First-principles data

the reactant complex of the gas-phase ligand exchange PtH2(CH3)Cp + BH3 → PtH3Cp + BH2CH3 (spin-zero state) was studied in ωB97X-D3(BJ), where its B-C distance (bond that the reaction forms) equals 3.17 Å and its B-C Mayer bond order (bond that the reaction forms) equals 0.00. Within ωB97X-D3(BJ), the B(CH2CH3)(CH3)2 + Zn(C2H5)2 → B(CH2CH3)2(CH3) + Zn(C2H5)(CH3) TS (ligand exchange, gas phase) (singlet PES, step 1/2) is found to have a B-C distance (bond that the reaction breaks) of 1.63 Å, a B-C Mayer bond order (bond that the reaction breaks) of 1.16, a Zn-C distance (bond that the reaction breaks) of 2.03 Å, a Zn-C Mayer bond order (bond that the reaction breaks) of 0.76, a B-C distance (bond that the reaction forms) of 2.23 Å and a B-C Mayer bond order (bond that the reaction forms) of 0.31. an intermediate of the gas-phase ligand exchange Ru(CH2CHCH2)2(cod) + BH3 → RuH(CH2CHCH2)(cod) + BH2CH2CHCH2 (singlet, with both the old and the new bonds; cod: 1,5-cyclooctadiene) was studied in ωB97X-D3(BJ), where its B-C distance (bond that the reaction forms) equals 1.62 Å and its B-C Mayer bond order (bond that the reaction forms) equals 0.99.